1. Ga3SiTiV11 in Cm, (130)-oriented surface: PBEsol surface energy per unit area 2.52 J/m²
2. La2YMg2 in R-3m, (10-11) surface: r²SCAN surface energy per unit area 0.88 J/m²
3. tetragonal dimolybdenum boride in I4/mcm, (001)-oriented surface: r²SCAN surface energy per unit area 3.00 J/m²
4. GeP2TeZn2 in I-4m2, (101)-oriented surface: r2SCAN+rVV10 (remark: may be polar) surface energy per unit area 0.77 J/m²
5. MgFe2PdO6 in Pna21, (100) surface: r2SCAN+U surface energy per unit area 1.51 J/m²
6. B2 LaMg, (210)-oriented surface: r²SCAN surface energy per unit area 0.91 J/m²
7. AsHgNaS4 in I-4, (110)-oriented surface: r2SCAN+rVV10 (remark: perhaps lowered by a distortion) surface energy per unit area 0.44 J/m²
8. CuLaP2Zn in P3m1, (11-20)-oriented surface: r²SCAN surface energy per unit area 0.89 J/m²
9. Ac2Po3S2 in Cmcm, (010) surface: r²SCAN surface energy per unit area 0.05 J/m²
10. BrCl2In2 in P4/mmm, (100)-oriented surface: r2SCAN+rVV10 (remark: perhaps lowered by a distortion) surface energy per unit area 0.01 J/m²
11. AgAl2O4Pd in R-3m, (10-17)-oriented surface: r²SCAN surface energy per unit area 1.34 J/m²
12. ordered Sn0.5Ge0.5Te in R3m, (10-17)-oriented surface: r2SCAN+rVV10 surface energy per unit area 0.35 J/m²
13. AlDy2Ir3 in R-3m, (01-12)-oriented surface: r²SCAN surface energy per unit area 1.79 J/m²
14. PtTe in P6_3mc, (0001)-oriented surface: r2SCAN+D4 surface energy per unit area 0.23 J/m²
15. Ca3(PO4)2 in R-3m, (11-26) surface: r²SCAN surface energy per unit area 0.84 J/m²
16. AgCaLaSSe2 in Pnma, (210)-oriented surface: r²SCAN surface energy per unit area 0.73 J/m²